First-principles data

1. decomposition of chemisorbed or physisorbed CH3OH to surface-bound CH2OH and H on Al/Ni-terminated NiAl(110): optB88-vdW//rev-vdW-DF2 (remark: the same calculation in rev-vdW-DF2 missed its lab check) activation energy from the adsorbed reactant 1.49 eV, transition-state energy referenced to the vapor-phase reactant 0.74 eV
2. SiO2(101) (α-cristobalite, 4.9 single silanols/nm²), band of the O-H stretch of OH bonded to Hf (the highest in wavenumber of 3 such; one mode per cell) at the reacting site before the step Hf-O-H* + SiCl4 → Hf-O-SiCl3* + HCl (earlier: HfCl4 binds at O-H and loses Cl as HCl, then H2O replaces the grafted group's Cl with OH, releasing HCl (three times)), computational cell 1.6 nm² in area: rev-vdW-DF2 average length of the bonds undergoing the stretching vibration 0.964 Å
3. pristine am-InGaZnO4 surface, Ti atom (in C6H18N3Ti; bonded to 3 N, and to O of the surface) of reacted Ti(NMe2)4 (split into C6H18N3Ti (on O and Zn) and C2H6N (on Ga)), adsorbed at an areal density of 0.86/nm²: PBEsol ΔSCF on r2SCAN+rVV10 geometries (remark: not checked against measurements; one small patch, and a learned potential made the glass; other products may be lower; less sure, as electrons probably drifted into a level that the hole pulls down; less sure for a transition metal in a compound) core-level Ti 2p3/2 binding-energy shift (relative to Ti bonded to 4 N in gaseous Ti(NMe2)4) 2.01 eV
4. gallium(III) nitride (GaN), tungsten incorporated on the gallium sublattice, global-minimum configuration found for each charge state: DD-r2SCAN (remark: not checked against measurements) lowest of the three principal elastic dipole components, charge +1, Fermi level pinned to the VBM (positive = lattice dilation) 2.6 eV, elastic dipole tensor, middle principal component, q = +1, E_F at VBM, positive if the defect expands the lattice 9.1 eV, most positive principal value of the elastic dipole tensor for charge state +1, Fermi level pinned at the VBM (positive for an expansive defect) 9.1 eV
5. Al-terminated C2/m CuAl(001) with one adsorbed O atom per cell, cut with its top layer 0.22 Å above the next (Al) layer, termination variant 1, 146 Å² surface cell, cell with β = 125°: LAK + Boltzmann transport (remark: the same calculation in r2SCAN missed its lab check on pure metals; the bare face reconstructs in this cell; includes a change of the whole surface's reconstruction) 1 - p (0 for a specular surface) 0.827, thickness-normalized surface resistivity contribution, Δρ·t per surface, thick film, current-direction average 19.43 μΩ cm nm, surface-scattering contribution to the resistivity–thickness product per surface, thick-film limit, current along [010] 12.79 μΩ cm nm, surface-scattering contribution to the resistivity–thickness product per surface, thick-film limit, current along [100] 26.04 μΩ cm nm, cross section for diffuse scattering per defect 37.3 Å², rise in ρd above the clean-surface value, normalised to one defect per nm² 8.75 μΩ cm nm
6. gas-phase dissociative ionization e⁻ + Rh(hfac)(CO)2 → Rh(CO)2⁺ + hfac + 2 e⁻, hfac: hexafluoroacetylacetonato: PBE0-D3(BJ)//ωB97X-D3(BJ) (remark: not checked against measurements; a ground state's spin is unsure) thermochemical onset at 0 K 12.19 eV
7. Mo(110), with half a layer of O in threefold hollows (2×1), Cl atom (in Cl3MoO; bonded to Mo, and to Mo of the surface; one of 2 alike) of reacted MoOCl4 (split into Cl3MoO (on Mo and O) and Cl (on Mo)), coverage 0.89 per nm²: r2SCAN ΔSCF on r2SCAN+rVV10 geometries (remark: its lab check passed, but had no case like this; other products may be lower) Cl 2p3/2 core-level binding energy (CLBE, Fermi-level reference, aligned to one measured peak) 198.56 eV
8. decomposition of chemisorbed or physisorbed AlCl3 to surface-bound AlCl2 and Cl on Al/Co-terminated CoAl(110): harmonic transition-state theory on rev-vdW-DF2 (remark: this method missed its lab check on barriers; it probably has a faster way to split; DFT didn't follow the whole path) log10 k_f(200 °C) in s⁻¹ 8.6, log10 k_f(300 °C) in s⁻¹ 9.3, log10 k_f(400 °C) in s⁻¹ 9.8, log10 of the backward rate constant in site⁻¹ s⁻¹ at 300 °C and unit coverages 6.0, log10 γ at 300 °C, γ = reaction probability per gas-surface collision 0.0